Calculated properties

r²SCAN predicts that Ge incorporated on the Ta sublattice in rhombohedral double perovskite TaBiBa2O6 (1 in every 4 substituted) (remark: doubtful) has a net spin moment of the cell of 1 μB. r²SCAN gives Sb incorporated on the S sublattice in CdCuAgSiS4 (I-4, no. 82) (1 in every 16 substituted) (remark: doubtful) a net spin moment of the cell of 0.333 μB and a largest spin moment on one atom of 0.065 μB. r²SCAN predicts that N incorporated on the O sublattice (site 6 of 6) in Sr2H3B5O11 (C2, no. 5) (1 in every 22 substituted) has a net spin moment of the cell of 1 μB and a largest spin moment on one atom of 0.469 μB. MS-B86bl gives Cd incorporated on the Mg sublattice (site 1 of 2) in NiSc5Mg4 (P4/mmm, no. 123) (with 25% cadmium) (remark: doubtful: a missing or small moment may come from starting with too little spin, or none) a net spin moment of the cell of 0.001 μB and a largest spin moment on one atom of 0.000 μB. PBEsol predicts that Y incorporated on the Mg sublattice in geikielite (magnesium titanate) (R-3, no. 148) (1 in every 8 substituted) has a net spin moment of the cell of 1 μB and a largest spin moment on one atom of 0.239 μB. rev-vdW-DF2 predicts that Sc incorporated on the Nb sublattice in lithium niobite (LiNbO2) (1 in every 8 substituted) (remark: doubtful) has a net spin moment of the cell of 0.123 μB and a largest spin moment on one atom of 0.023 μB. r²SCAN gives a neutral Ca vacancy in CaCs2Se2 (C2/c, no. 15) (simulation box of 30 atoms) (remark: doubtful) a net spin moment of the cell of 1.951 μB. r²SCAN predicts that Hf incorporated on the Lu sublattice in lutetium fluoride (LuF3) (Pm-3m, no. 221) (1 in every 8 substituted) (remark: doubtful) has a net spin moment of the cell of 0.926 μB. r²SCAN gives a neutral H interstitial in Fr2KNiF6 (I4/mmm) (30-atom cell) a net spin moment of the cell of 8 μB and a largest spin moment on one atom of 2.144 μB. EV93 gives neutral interstitial O in monoclinic NiMnLa2O6 (simulation box of 40 atoms) a net spin moment of the cell of 20 μB and a largest spin moment on one atom of 2.896 μB. r²SCAN predicts that a neutral F vacancy in NiRhF6 (R-3) (32-atom cell) has a net spin moment of the cell of 11 μB and a largest spin moment on one atom of 1.816 μB. r2SCAN+rVV10 predicts that Zn incorporated on the vanadium sublattice in VTaO5 (Pnma, no. 62) (1 in every 4 substituted) (remark: doubtful: the moment doesn't fit the electron count, so bands are partly filled on this k-mesh) has a net spin moment of the cell of 2.5 μB and a largest spin moment on one atom of 1.028 μB. PBEsol gives N incorporated on the S sublattice in CdNa2STe (P3m1, no. 156) (with 16.7% nitrogen) a net spin moment of the cell of 1 μB and a largest spin moment on one atom of 0.683 μB. r²SCAN predicts that Yb incorporated on the Si sublattice (site 2 of 2) in moganite (silica) (C2/c, no. 15) (1 in every 12 substituted) has a net spin moment of the cell of 2 μB and a largest spin moment on one atom of 1.121 μB. r²SCAN gives vanadium incorporated on the Ti sublattice (site 1 of 2) in 6H-barium titanate (1 in every 6 substituted) a net spin moment of the cell of 1 μB and a largest spin moment on one atom of 0.833 μB. vdW-DF2 predicts that a neutral Ga vacancy (site 5 of 5) in InGa5PSb5 (P3m1) (36-atom cell) (remark: doubtful) has a net spin moment of the cell of 0.377 μB and a largest spin moment on one atom of 0.067 μB. LDA gives Te incorporated on the Br sublattice (4-fold site) in ordered Cs0.4Li0.6Br (C2/m, no. 12) (1 in every 15 substituted) a net spin moment of the cell of 1 μB and a largest spin moment on one atom of 0.371 μB. SCAN+rVV10 gives Sn incorporated on the Ru sublattice in FeSi-type RuGe (1 in every 16 substituted) a net spin moment of the cell of 2 μB and a largest spin moment on one atom of 0.335 μB. optB86b-vdW predicts that a neutral P vacancy (site 2 of 6) in Al6GaP6As (R3m, no. 160) (simulation box of 42 atoms) (remark: doubtful) has a net spin moment of the cell of 0.366 μB and a largest spin moment on one atom of 0.043 μB. SOGGA predicts that As incorporated on the Pb sublattice (site 1 of 2) in red lead (Pb3O4) (Pbam, no. 55) (1 in every 12 substituted) (remark: doubtful) has a net spin moment of the cell of 0.332 μB and a largest spin moment on one atom of 0.074 μB. BLYP predicts that a neutral Ba vacancy in YBaF5 (P4/mmm, no. 123) (simulation box of 28 atoms) has a net spin moment of the cell of 1.997 μB and a largest spin moment on one atom of 0.264 μB. AM05 predicts that a neutral Li interstitial in SnCsF2Br (Cm, no. 8) (simulation box of 35 atoms) has a net spin moment of the cell of 1 μB and a largest spin moment on one atom of 0.636 μB. DD-r2SCANH predicts that Si substituting for Se in rock-salt MgSe (Fm-3m) (1 in 27) has a net spin moment of the cell of 2 μB and a largest spin moment on one atom of 0.439 μB. HSE06 predicts that a neutral O vacancy (site 6 of 6) in Ti3VO6 (Pm) (30-atom cell) (remark: doubtful) has a net spin moment of the cell of 1 μB and a largest spin moment on one atom of 1.952 μB.